Computed values

Task: estimate the r²SCAN+rVV10 result for a C atom (in a molecule with no bond to the surface; bonded to H and 2 C; one of 2 alike) of intact adsorbed pyrrole on a-HfO2 functionalized with OH at 6.7 groups/nm² (surface coverage 0.84 nm⁻²) (remark: one small patch, and a learned potential made the glass).
Answer: bond length d(C-H) 1.08 Å, smallest bond length d(C–C) 1.37 Å, longest C–C bond length 1.42 Å and height above the topmost non-hydrogen atom of the adsorbate-free surface -0.9 Å

Task: estimate the r²SCAN+rVV10 result for a C atom (in C5H7NiO2; bonded to 3 H and C; one of 2 alike) of the adsorbed product of the step Si-H* + Ni(acac)2 → Si-Ni(acac)* + Hacac on silicon (100) surface in the 2×1 reconstruction with one hydrogen atom bonded to each dimer atom (surface coverage 0.85 nm⁻²) (remark: the product may have lower forms).
Answer: bond length d(C-H) 1.09 Å, bond distance R(C–C) 1.50 Å and height above the topmost non-hydrogen atom of the adsorbate-free surface 4.2 Å

Q: What does r²SCAN+rVV10 give for a C atom (bonded to H and 2 C; one of 2 alike) of intact adsorbed MgCp2 on clean (110) surface of tungsten (surface coverage 0.88 nm⁻²) (remark: partly dissociated, with a bond stretched by over 18%)?
A: The bond length d(C-H) is 1.08 Å, the smallest bond length d(C–C) is 1.37 Å, the longest C–C bond length is 1.44 Å and the height above the topmost non-hydrogen atom of the adsorbate-free surface is 3.4 Å.

Q: What does r²SCAN+rVV10 give for a C atom (bonded to 3 H and O; one of 3 alike) of intact adsorbed PO(OMe)3 on clean (111) surface of copper (surface coverage 1.14 nm⁻²)?
A: The bond length d(C-H) is 1.09 Å, the bond length d(C-O) is 1.45 Å and the height above the topmost non-hydrogen atom of the adsorbate-free surface is 3.6 Å.